Simulation summary

- orthorhombic Ta₃VRu₂ in Cmmm: DFT (r2SCAN) unscreened Drude plasma frequency ħω_p 3.10 eV, minimum unscreened ħω_p over polarizations 2.97 eV, energy of the lowest plasmon mode 16.26 eV, solar absorptivity of the opaque material 38 %, daylight transmittance of a 10 nm film 15 %, width of the energy range where the principal components of Re ε differ in sign 0.00 eV
- rhombohedral HfNbC₂ in R3̄m: DFT (r2SCAN) unscreened Drude plasma frequency ħω_p 5.85 eV, minimum unscreened ħω_p over polarizations 5.78 eV, energy of the lowest plasmon mode 17.80 eV, solar absorptivity of the opaque material 48 %, daylight transmittance of a 10 nm film 51 %, width of the energy range where the principal components of Re ε differ in sign 0.00 eV
- tetragonal TiNi₉Ga₂ in P4/mmm: DFT (r2SCAN) unscreened Drude plasma frequency ħω_p 2.83 eV, minimum unscreened ħω_p over polarizations 2.43 eV, energy of the lowest plasmon mode 15.37 eV, quasi-static Q_LSPR (−ε_1/ε_2) at 633 nm 0.49, solar absorptivity of the opaque material 34 %, daylight transmittance of a 10 nm film 17 %
- MgZn2In in P4/mmm: DFT (r2SCAN) unscreened Drude plasma frequency ħω_p 9.90 eV, minimum unscreened ħω_p over polarizations 9.65 eV, energy of the lowest plasmon mode 11.70 eV, quasi-static Q_LSPR (−ε_1/ε_2) at 633 nm 1.8, solar absorptivity of the opaque material 13 %, daylight transmittance of a 10 nm film 13 %
- hexagonal Pd₃Au₃Zn₂ in P6̄2m: DFT (r2SCAN) unscreened Drude plasma frequency ħω_p 6.34 eV, quasi-static Q_LSPR (−ε_1/ε_2) at 633 nm 0.33, solar absorptivity of the opaque material 34 %, daylight transmittance of a 10 nm film 29 %, width of the energy range where the principal components of Re ε differ in sign 0.00 eV, mean imaginary dielectric constant ε₂ due to interband transitions at wavelengths of 800 to 2500 nm 26
- orthorhombic La₂RhGa₅ in Cmcm: DFT (r2SCAN) unscreened Drude plasma frequency ħω_p 2.74 eV, minimum unscreened ħω_p over polarizations 2.10 eV, energy of the lowest plasmon mode 13.30 eV, quasi-static Q_LSPR (−ε_1/ε_2) at 633 nm 0.12, solar absorptivity of the opaque material 39 %, daylight transmittance of a 10 nm film 20 %
- tetragonal Sr₂RhPd₃In₄ in P4̄m2: DFT (r2SCAN) unscreened Drude plasma frequency ħω_p 4.20 eV, minimum unscreened ħω_p over polarizations 3.69 eV, energy of the lowest plasmon mode 10.62 eV, quasi-static Q_LSPR (−ε_1/ε_2) at 633 nm 1.1, solar absorptivity of the opaque material 30 %, daylight transmittance of a 10 nm film 40 %
- orthorhombic LaGa₂Al₄ in Cmmm: DFT (r2SCAN) unscreened Drude plasma frequency ħω_p 5.54 eV, minimum unscreened ħω_p over polarizations 4.95 eV, energy of the lowest plasmon mode 14.12 eV, quasi-static Q_LSPR (−ε_1/ε_2) at 633 nm 0.41, solar absorptivity of the opaque material 28 %, daylight transmittance of a 10 nm film 12 %
- tetragonal TbPt₂Si₂ in I4/mmm: DFT (r2SCAN) unscreened Drude plasma frequency ħω_p 5.26 eV, minimum unscreened ħω_p over polarizations 4.82 eV, quasi-static Q_LSPR (−ε_1/ε_2) at 633 nm 0.25, solar absorptivity of the opaque material 40 %, daylight transmittance of a 10 nm film 35 %, mean imaginary dielectric constant ε₂ due to interband transitions at wavelengths of 800 to 2500 nm 30
- tetragonal ScVGe in P4/nmm: DFT (r2SCAN) unscreened Drude plasma frequency ħω_p 3.29 eV, minimum unscreened ħω_p over polarizations 2.30 eV, energy of the lowest plasmon mode 17.35 eV, solar absorptivity of the opaque material 47 %, daylight transmittance of a 10 nm film 22 %, width of the energy range where the principal components of Re ε differ in sign 0.00 eV
- monoclinic LiPa₂Pt₃ in C2/m: DFT (r2SCAN) unscreened Drude plasma frequency ħω_p 3.37 eV, minimum unscreened ħω_p over polarizations 2.62 eV, energy of the lowest plasmon mode 14.19 eV, solar absorptivity of the opaque material 44 %, daylight transmittance of a 10 nm film 24 %, width of the energy range where the principal components of Re ε differ in sign 0.00 eV
- tetragonal LaAu₅In in P4/nmm: DFT (r2SCAN) unscreened Drude plasma frequency ħω_p 4.65 eV, minimum unscreened ħω_p over polarizations 4.59 eV, energy of the lowest plasmon mode 10.78 eV, quasi-static Q_LSPR (−ε_1/ε_2) at 633 nm 0.27, solar absorptivity of the opaque material 38 %, daylight transmittance of a 10 nm film 25 %